formula & system & method & remark & SD over atoms of the Ga 1s chemical shift (initial state) [eV] & initial-state min(E$_B$) − ⟨E$_B$⟩ for Ga 1s [eV] & largest upward shift of the Ga 1s core-level binding energy from its site-averaged value (initial-state model) [eV] \\
\hline
low-density amorphous structure of InGaZnO$_4$ at 4.75 grams per cubic centimetre & 24 Ga atoms, quenched sample no. 6, free of defects & DFT-r2SCAN & not checked against measurements; a learned potential made the glass & 0.27 & -0.48 & 0.62 \\